CsRb$_{2}$NbSe$_{3}$Te [Cm, #8] (+3% uniaxial strain along [010]) was studied in LDA, where its strain energy per atom equals 1.582 meV atom⁻¹ and its stress along the uniaxial loading direction (positive for tension) equals 0.454 GPa. Within PET-OMat-S (machine-learned potential), hcp Ag [P63/mmc] (+1% biaxial strain in the (11-20) plane) is found to have a strain energy per atom of 1.256 meV atom⁻¹ and an average in-plane stress (σ$_{xx}$ + σ$_{yy}$)/2 (tensile > 0) of 1.054 GPa.